DFT results

## YFeF6 (Fm-3m)
r2SCAN+U results
4d orbital population per Y atom (occupied states): 0.9
VBM-referenced center of mass of the occupied Y 4d partial DOS: -2.13 eV
3d orbital population per Fe atom (occupied states): 5.5
VBM-referenced center of mass of the occupied Fe 3d partial DOS: -4.63 eV
2p orbital population per F atom (occupied states): 5.6
VBM-referenced center of mass of the occupied F 2p partial DOS: -1.62 eV

## BiMoO4 (Cmcm)
r2SCAN+U results
6s orbital population per Bi atom (occupied states): 1.8
DOS-weighted average of E − EF over occupied Bi 6s states: -9.91 eV
6p orbital population per Bi atom (occupied states): 1.3
DOS-weighted average of E − EF over occupied Bi 6p states: -5.26 eV
4d orbital population per Mo atom (occupied states): 3.5
DOS-weighted average of E − EF over occupied Mo 4d states: -5.47 eV